Computed values

At the optB88-vdW level, tetragonal Ni6 Si1 Ta1 in P4/mmm shows a DOS near E_F (about ±0.2 eV) of 0.515 states/eV per atom.
At the DFT (r2SCAN) level, Ruddlesden-Popper Ba4Zr3S10 in I4/mmm (-1.5% [110] uniaxial strain) shows a strain energy per atom of 1.680 meV atom⁻¹ and a uniaxial stress (+ tensile, − compressive) of -1.359 GPa.